Computed values

formula	space group	case	method	remark	result
monoclinic HfO2	P21/c	interstitial Cu, charge +3, atom: O with 1 Cu at 1.83 Å and 3 Hf at 2.18 to 2.24 Å, 1.8 Å from the defect	r²SCAN ΔSCF	such values missed their lab check	initial-state part of the O 1s shift (relative to the same site in the perfect crystal) 2.06 eV
(101) face of alpha-cristobalite SiO2 carrying 4.9 hydroxyls per square nanometre as single silanols	-	O atom (in C4H10AlO4; bonded to 2 O) of the adsorbed product of the step O-AlMe(OiPr)* + O3 → O-Al(OiPr)(CH2-OOOH)* (earlier: AlMe2(OiPr) monomer binds at O-H and loses Me as CH4), areal coverage of 0.61 per square nanometer	r²SCAN ΔSCF on r²SCAN+rVV10 geometries	not checked against measurements; the product may have lower forms	initial-state part of the O 1s shift (relative to O bonded to 2 O in gaseous O3) -4.06 eV
hydroxylated MgO(111), with 13.1 bridging OH per nm²	-	O atom (bonded to O of the surface; accepting 2 H bonds from O) of adsorbed atomic O, coverage 1.09 per nm²	r²SCAN ΔSCF on r²SCAN+rVV10 geometries	at best metastable, as a reacted form is lower	initial-state part of the O 1s shift (relative to the substrate's own line) 1.54 eV
SiO2-covered Si(001)	-	O atom (bonded to 2 Si at 1.61 to 1.62 Å with an angle of 131°; 3.4 Å from the defect's centre; 1.4 Å into the amorphous SiO2 from the interface) at a Si dangling bond (backed by three Si, a model of the Pb1 centre) (charge 0; spin moment 1 μB; 0.7 Å into the Si from the interface) in a stack	PBEsol ΔSCF on HSE06 geometries	atoms' shifts narrowly missed their lab check; one small model of the interface	initial-state part of the O 1s shift (relative to the same atom without the defect) -0.01 eV; final-state (screening) part of the O 1s shift (relative to the same atom without the defect) -0.03 eV
F-terminated α-Al2O3(0001) with a bridging F coverage of 15.3 nm⁻²	-	O atom (bonded to F and 2 Al of the surface) of reacted atomic O (turned into FO (with F from the slab, on Al)), areal coverage of 0.73 per square nanometer	r²SCAN ΔSCF on r²SCAN+rVV10 geometries	not checked against measurements; other products may be lower	initial-state part of the O 1s shift (relative to O bonded to 2 H in gaseous H2O) 3.32 eV
IGZO	P2/m	N atom occupying an O lattice site next to a missing In atom, Ga and Zn ordered in rows, charge +2, on the In site with 6 O at 2.15 to 2.21 Å and the O site with 1 Ga at 1.94 Å and 3 In at 2.21 to 2.23 Å, atom: O with 1 N at 1.27 Å and 2 In at 2.38 to 2.45 Å, 1.3 Å from the defect	r²SCAN ΔSCF	such values missed their lab check	initial-state part of the O 1s shift (relative to the same site in the perfect crystal) 3.48 eV